Compound & Symmetry & Functional & Result \\
\hline
Ca2Ni3RhSi4 & P-4m2 & DFT (r2SCAN) & color coordinate L* 80; a* coordinate in CIELAB color space -1; color parameter b* 10; colour coordinate C* (CIELAB) 10 \\
Ba$_2$GaPPt$_6$ & R$\bar{3}$m, no. 166 & DFT (r2SCAN) & plasma frequency 1.97 eV; rms band velocity at the Fermi level 2.66 ×10⁵ m/s; resistivity–mean free path product (ρλ) 42.1 ×10⁻¹⁶ Ω m²; ω$_p$,min 1.03 eV; maximum Drude plasma frequency 2.30 eV; figure of merit ρλ along the optimal transport axis 31.3 ×10⁻¹⁶ Ω m² \\